Computed values

Task: estimate the HSE06 hybrid DFT result for N on O's site next to interstitial F in monoclinic HfO2 (P21/c) (remark: N_O–F_i(0) can rearrange into a lower defect; N_O–F_i can rearrange into a lower defect; the host may rearrange around F_i(0); F_i can rearrange into a lower defect).
Answer: binding energy for neutral pair from neutral constituents (energy released on pairing) 1.95 eV